Simulation summary

Q: What does PBEsol give for yttrium-site cadmium (Cd(Y)) in fergusonite yttrium niobate (substitution level 1/4)?
A: The energy of substitution is 9.03 eV.

Task: estimate the PET-OMat-S (machine-learned potential) result for Sb substituting for Nb in Nb2AlC MAX phase (space group P63/mmc) (1 in 16).
Answer: energy of substitution 4.34 eV

Task: estimate the r²SCAN+D3(BJ)-ATM result for tin-site silver (Ag(Sn)) in perovskite barium stannate (substitution level 1/7).
Answer: energy of substitution 7.18 eV

Task: estimate the PET-OMAD-S (machine-learned potential) result for germanium-site antimony (Sb(Ge)) in CdGePAs (space group C2, #5) (substitution level 1/10).
Answer: energy of substitution 0.82 eV

Q: What does vdW-DF2 give for gallium-site germanium (Ge(Ga)) in NiGaF₆ (space group R3̄, #148) (substitution level 1/4) (remark: doubtful: it includes the strain energy of another functional's geometry)?
A: The energy of substitution is -0.80 eV.

Task: estimate the HSE06 result for copper-site lead (Pb(Cu)) in Cu₂CrGaO₄ (space group C2/m, #12) (substitution level 1/8) (remark: doubtful: it includes the strain energy of another functional's geometry).
Answer: energy of substitution 1.98 eV

Task: estimate the WC result for hafnium-site lanthanum (La(Hf)) in Hf₂Ge (space group I4/mcm, #140) (substitution level 1/16) (remark: doubtful: it includes the strain energy of another functional's geometry).
Answer: energy of substitution 1.59 eV

Q: What does r²SCAN-L give for oxygen-site phosphorus (P(O)) (2-fold site) in BaO₈Cl₂ (space group Fddd, #70) (substitution level 1/32) (remark: doubtful: it includes the strain energy of another functional's geometry)?
A: The energy of substitution is 4.31 eV.